crystal & symmetry & theory & result \\
\hline
ZrGeO4 & I41/a & r2SCAN meta-GGA & absolute value of eQV_zz/h at the germanium nucleus 38.0 MHz; maximum germanium nuclear quadrupole resonance (NQR) frequency 6.33 MHz; zz component of the O electric-field-gradient tensor in its principal axis system 9.14 ×10²¹ V/m²; (V_xx − V_yy)/V_zz at the O site 0.53; absolute value of eQV_zz/h at the oxygen nucleus 5.66 MHz; maximum oxygen nuclear quadrupole resonance (NQR) frequency 1.62 MHz \\
intermetallic ZrIrPdZn & F-43m & r2SCAN meta-GGA & CIE 1976 lightness 71; CIELAB a* 6; CIELAB yellow-blue coordinate b* 1; metric chroma C*_ab 6 \\